| Crystal | System | Theory | Remark | Bond dissociation energy at 0 K [eV] |
|---|---|---|---|---|
| the gas-phase dissociation ZnEt(OH) → ZnEt + OH | - | ωB97M-V//ωB97X-D3(BJ) | not checked against measurements | 4.32 |
| the gas-phase dissociation Si(NHSiMe3) → Si + NHSiMe3 | - | ωB97M-V//ωB97X-D3(BJ) | not checked against measurements | 4.63 |
| the gas-phase dissociation GeH3(NHtBu) → GeH3 + NHtBu | - | r2SCAN-D4//ωB97X-D3(BJ) | not checked against measurements | 3.03 |
| gas-phase dissociation BCl2(NEt2) → BCl2 + NEt2 | - | B2GP-PLYP-D3(BJ)//ωB97X-D3(BJ) | not checked against measurements | 5.35 |
| gas-phase dissociation TiEtCl2 → TiEtCl + Cl | - | r2SCAN-D4//ωB97X-D3(BJ) | not checked against measurements | 4.94 |
| gas-phase dissociation Ni(OH)(acac) → Ni(acac) + OH | acac: acetylacetonato | B2GP-PLYP-D3(BJ)//ωB97X-D3(BJ) | not checked against measurements | 3.07 |
| the gas-phase dissociation Ta(NtBu)Cl → Ta(NtBu) + Cl | - | PBE0-D3(BJ)//ωB97X-D3(BJ) | not checked against measurements | 4.61 |
| the gas-phase dissociation HfF(NH2) → Hf(NH2) + F | - | ωB97M-V//ωB97X-D3(BJ) | not checked against measurements; the spin-orbit correction may lower a closed shell slightly too much | 6.84 |
| dissociation of GeBr3I into GeBr3 and I in the gas phase | - | B2GP-PLYP-D3(BJ)//ωB97X-D3(BJ) | not checked against measurements | 2.45 |
| the gas-phase dissociation HfCp(NMe2)3 → HfCp(NMe2)2 + NMe2 | - | PBE0-D3(BJ)//ωB97X-D3(BJ) | not checked against measurements | 3.73 |
| gas-phase NbO(OH) fragmentation yielding NbO and OH | - | r2SCAN-D4//ωB97X-D3(BJ) | not checked against measurements | 4.64 |
| the gas-phase dissociation RhCp(CO)(py) → RhCp(py) + CO | py: pyridine | B2GP-PLYP-D3(BJ)//ωB97X-D3(BJ) | not checked against measurements | 1.37 |
| dissociation of S(O)H into SH and O in the gas phase | - | PBE0-D3(BJ)//ωB97X-D3(BJ) | not checked against measurements | 4.24 |
| gas-phase dissociation CoMe(CO)3 → CoMe(CO)2 + CO | - | r2SCAN-D4//ωB97X-D3(BJ) | not checked against measurements; the double hybrid and the other functionals disagree; a ground state's spin is unsure | 1.64 |
| gas-phase dissociation Si(O)MeF → SiOF + CH3 | - | B2GP-PLYP-D3(BJ)//ωB97X-D3(BJ) | not checked against measurements | 3.70 |
| gas-phase dissociation BMe(NH2)2 → BMe(NH2) + NH2 | - | B2GP-PLYP-D3(BJ)//ωB97X-D3(BJ) | not checked against measurements | 5.39 |